Simulation summary

- β-RbNdMo₂O₈, magnesium substitutional on neodymium (MgNd): r²SCAN with HSE06 band edges unpaired electrons outside 4f shells (charge +1) 0.00, unpaired electrons outside 4f shells (charge 0) 1, unpaired electrons outside 4f shells (charge -1) 0.00
- TbErAg2Se4 (space group Cmm2), Zr on Tb's site: r²SCAN with HSE06 band edges (remark: further charges may be stable) unpaired electrons outside 4f shells (charge +1) 0.00, unpaired electrons outside 4f shells (charge 0) 1